Calculated properties

crystal & symmetry & case & functional & remark & result \\
\hline
amorphous HfO₂ with 6.7 OH/nm² & - & reaction [C6H5S]* + Hf(NMe2)4 → NMe2* + [C6H5S]Hf(NMe2)3 (Hf(NMe2)4 = tetrakis(dimethylamido)hafnium) at a full inhibitor layer of benzenethiol (bound by PhSH + OH* → C6H5S* + H2O; 4.2 per nm²), less one molecule per cell,, 1.19 nm² of surface per supercell & r2SCAN+rVV10 & not checked against measurements; from a constrained structure, not a true saddle; one patch of a glass that a learned potential made; the true top may be higher & transition-state energy (relative to the separated reactants) -0.72 eV; activation barrier (from the adsorbed state) 0.17 eV \\
reaction RuCp(CO)* → Ru(Cp)* + CO* on Ru(10-15) & - & - & RPBE//rev-vdW-DF2 & this method puts whole depositions too far uphill & reaction energy (each species adsorbed separately) 0.06 eV \\
gaseous ScH2(OH) & - & name: dihydrido(hydroxo)scandium & ωB97M-V without VV10//ωB97X-D3(BJ) & - & dipole moment 2.19 D \\
interstitial hydrogen in amorphous indium gallium zinc oxide (In:Ga:Zn = 1:4:1) & - & independent structural model 8 with 174 atoms & HSE06 + transition-state theory with r2SCAN prefactors & a learned potential made the glass; the activation energy is too high, to judge by measurements & log10 of the defect's diffusivity in cm²/s (at 100 °C, Fermi level at the conduction band minimum, with trapping at charge -1) -20.2; log10 of the defect's diffusivity in cm²/s (at 200 °C, Fermi level at the conduction band minimum, with trapping at charge -1) -16.0; log10 of the defect's diffusivity in cm²/s (at 300 °C, Fermi level at the conduction band minimum, with trapping at charge -1) -13.2; log10 of the defect's diffusivity in cm²/s (at 400 °C, Fermi level at the conduction band minimum, with trapping at charge -1) -11.3 \\
trisilylamine adsorbed on bare monoclinic ZrO2(-111) & - & coverage 0.75 per nm², intact & r2SCAN+rVV10 & at best metastable, as a reacted form is lower in r2SCAN+rVV10 & shortest bond from adsorbate N to surface Zr 2.37 Å; shortest bond from adsorbate H to surface Zr 2.16 Å; shortest bond from adsorbate Si to surface O 1.72 Å; largest change in Si-N bond length on adsorption 0.200 Å; largest change in Si-H bond length on adsorption 0.097 Å \\
F at the coincidence interface of Mo(110) with Ti-terminated TiN(111) & - & one solute atom per 0.98 nm², matched at 14:13 surface cells, rotated by 0.8°, TiN strained by 0.2% and -2.7% & RPBE & the same calculation in r2SCAN missed its lab check; an idealized interface, with no sites tried inside the TiN & Rice-Wang change in the work of separation per solute atom (negative if embrittling) (solute on the Mo fracture surface) -2.53 eV \\
Cu₈₀C₂₀ in amorphous form & - & melt-quench model & r2SCAN on PBEsol geometries & some light atoms bonded to each other; not fully relaxed; a learned potential made the glass & density of states at the Fermi level 0.25 states/(eV atom) \\
Ru(PF₃)₂ on Al-terminated RuAl(100) & - & - & RPBE//rev-vdW-DF2 & the same calculation in rev-vdW-DF2 missed its lab check & formation energy (against Ru(s), HF(g), PH3(g) and H2(g)) -4.09 eV \\
C2H5 adsorbed on Al-terminated Al3Ti(110) & - & - & optB88-vdW//rev-vdW-DF2 & the same calculation in rev-vdW-DF2 missed its lab check & formation energy (against CH4(g) and H2(g)) 1.12 eV \\
GaAs & F-43m & slip by 1/2[1-10] on (110) & HSE06 on r2SCAN geometries & not checked against measurements & unstable stacking fault energy (relaxed only along the normal) 1604 mJ/m² \\
Ge(100)-(2×1), with one OH and one H on each dimer, and every OH on the same side of the row & - & band of the bend of OH bonded to Ge (the higher in wavenumber of 2 such; 2 modes per cell) at the reacting site after the step O-H* + SiMe3(NMe2) → O-SiMe3* + HNMe2, 1.3 nm² cell & PBEsol & not checked against measurements; the product may have lower forms & infrared intensity (per cell, field normal to the surface) 68 km/mol \\
polar orthorhombic (Pca21) HfO₂ with Ti on 6.25% of the cation sites & - & film orientation (111), biaxial strain -3%, one Hf₃₀Ti₂O₆₄ SQS, switching path: uniform, polar ↔ spacer layer swap & PBEsol & not checked against measurements & switching barrier 38.6 meV per formula unit; energy of the reversed state relative to the start, with the dopants left in place 0.0 meV per formula unit; spontaneous polarization (half the charge switched along c) 61.5 μC/cm² \\
an isolated pair of neutral Br and Sr atoms & - & lowest electronic state found, head-on collision, by centre-of-mass energy & scalar-relativistic Hartree-Fock & not checked against measurements & distance of closest approach (at 1 eV) 2.087 Å; distance of closest approach (at 3 eV) 1.994 Å; distance of closest approach (at 10 eV) 1.792 Å; distance of closest approach (at 30 eV) 1.518 Å; distance of closest approach (at 100 eV) 1.167 Å; distance of closest approach (at 300 eV) 0.878 Å \\
Si₄₀C₄₄H₆₀ model of a-SiC:H at 42 at% H & - & reaction Si-C + HF → Si-F + H-C of one molecule with one Si-C bond, one Si–C bond (1.9 Å, chosen for a low saddle-point energy), Si under attack 4-fold coordinated by C, leaving C 4-fold by Si at 86°, 121° and 122° to the bond & r2SCAN+rVV10 & this method missed its lab check on reaction energies; the glass is a bond-switching model & free energy of reaction (each gas at 1 bar, 25 °C) 0.68 eV; free energy of reaction (each gas at 1 bar, 400 °C) 1.26 eV; free energy of reaction (each gas at 1 bar, 900 °C) 2.01 eV \\
Ruddlesden-Popper Ca3Hf2O7 & - & (001) film at +2% biaxial strain, space group Cmc21, the ideal Ruddlesden-Popper cell's axes a ≤ b & LDA & not checked against measurements & lattice constant a 4.045 Å; lattice constant b 4.045 Å; lattice constant c 19.181 Å; volume per formula unit 156.91 Å³; mean bond angle at the anions that join octahedra 147.5 degrees \\
YRu₂Ge₂ & #139 & relaxed using the r2SCAN functional & HSE06 + Boltzmann transport with a constant mean free path & the same calculation in r2SCAN missed its lab check & ordinary weak-field Hall coefficient at 295 K (negative if electron-like) (field along a) 2.92 ×10⁻¹⁰ m³/C; ordinary weak-field Hall coefficient at 295 K (negative if electron-like) (field along c) -0.718 ×10⁻¹⁰ m³/C; ordinary weak-field Hall coefficient at 295 K (negative if electron-like) (averaged over directions) 1.71 ×10⁻¹⁰ m³/C \\
alpha-Al₂O₃ & #167 & V_Al-Hᵢ pair, ground-state structure at each charge state q & DD-r2SCAN & not checked against measurements & transition level above valence band (-1/-2) 2.85 eV; pressure coefficient of the transition level's height above the valence band (-1/-2) 4 meV/GPa; pressure coefficient of the transition level's depth below the conduction band (-1/-2) 47 meV/GPa \\
a-InGaZnO (In:Ga:Zn = 3:1:2) & - & nearest metal to an H on metal at an O vacancy holding one H (charge -1; with two electrons trapped on metals) & HSE06 ΔSCF on r2SCAN geometries & not checked against measurements; a learned potential made the glass; without the cell's charged background, about 0.2 eV higher per unit of positive charge; some sites may ionize in a larger cell; most sites are probably less stable than at charge +1 & core-level Zn 2p binding-energy shift (relative to its element's mean in the defect-free film, mean over 4 sites where that is Zn) 0.26 eV; core-level Zn 2p binding-energy shift (relative to its element's mean in the defect-free film, lowest of 4 sites where that is Zn) 0.12 eV; core-level Zn 2p binding-energy shift (relative to its element's mean in the defect-free film, highest of 4 sites where that is Zn) 0.49 eV \\
amorphous InGaZnO4 (cooled at 270 K/ps) & - & Ga atom (bonded to 4 O at 1.81 to 1.90 Å), defect-free, quenched sample 6 & HSE06 on r2SCAN geometries & such values missed their lab check; a learned potential made the glass & quadrupole coupling C_Q of ⁷¹Ga -12.7 MHz \\
[Zr(C₂H₂O₃)(OH)₂(H₂O)₃] in aqueous solution & - & distorted pentagonal bipyramidal, singlet, ligand bound by 1 alcohol O and 1 carboxyl O; ligand, in any protonation state: glycolate & ωB97M-V/SMD//B3LYP-D4 with no outer waters & - & HOMO energy -9.685 eV; LUMO energy (may be a diffuse state) 0.579 eV; continuum solvation energy -231.7 kJ/mol; dipole moment 17.18 D \\
3-atom tin cluster on the (0001) surface of titanium & - & most stable structure located, not reacted with the substrate & r2SCAN+rVV10 & this method missed its lab check; the slab's magnetism may be an artefact & binding energy per atom against isolated adatoms (positive if bound) 0.10 eV; energy to detach one atom as an isolated adatom 0.06 eV; binding energy per atom against free atoms (positive if bound) 4.42 eV \\
H/O/TiN(111) with a full O layer on the next-layer N sites and an H:O ratio of 1:3, H sitting on O & - & reaction O-H* + MoOF4 → O-MoOF3* + HF, surface cell area 0.93 nm², p = 10 Pa & transition-state theory on rev-vdW-DF2//r2SCAN+rVV10 & this method missed its lab check on sticking probabilities; crowded by its periodic images; the adsorbed molecule is an ion; with estimated vibrations & Arrhenius activation energy of the reaction from the adsorbed state (250 °C) 0.29 eV; log10 of the rate constant of the reaction from the adsorbed state in s⁻¹ (250 °C) 9.6 \\
zinc-blende BP & F-43m & interstitial Si, charge +2, no free-carrier scattering, 1e20 defects/cm³ & PBEsol (partly with r2SCAN force constants) + T-matrix and Boltzmann transport & the same calculation in r2SCAN missed its lab check on dopants that give free carriers; from a small supercell, whose images affect the defect strongly; the force constants are rough & mean phonon-defect scattering rate (1.5 THz) 0.12 ns⁻¹; mean phonon-defect scattering rate (2 THz) 0.39 ns⁻¹; mean phonon-defect scattering rate (3 THz) 2.5 ns⁻¹; mean phonon-defect scattering rate (4 THz) 12 ns⁻¹; mean phonon-defect scattering rate (6 THz) 200 ns⁻¹; mean phonon-defect scattering rate (8 THz) 150 ns⁻¹ \\
amorphous In-Zn-O with In:Zn = 5:1 & - & In atom (bonded to 6 O at 2.14 to 2.43 Å), quenched, defect-free, sample ID 1 & r²SCAN & such values missed their lab check, which had only other elements; a learned potential made the glass & quadrupole coupling C_Q of ¹¹⁵In -194 MHz; field-gradient asymmetry η 0.48 \\